DFT results

Q: What does r²SCAN give for Ru5Ir4 (I4/mmm)?
A: The shear modulus is 239 GPa and the Young's modulus is 586 GPa.

Q: What does r²SCAN give for AgSc3S (Pnma)?
A: The shear modulus is 41 GPa and the Young's modulus is 105 GPa.

Q: What does r²SCAN give for BiPd5As (P4/mmm)?
A: The shear modulus is 25 GPa and the Young's modulus is 71 GPa.

Task: estimate the r²SCAN result for AuZr3O (Cmcm).
Answer: shear modulus 67 GPa and Young's modulus 177 GPa

Task: estimate the r²SCAN result for ZnSm5 (Cmcm).
Answer: shear modulus 19 GPa and Young's modulus 48 GPa

Q: What does r2SCAN+rVV10 give for RuNb4Ta4 (R3)?
A: The shear modulus is 58 GPa and the Young's modulus is 159 GPa.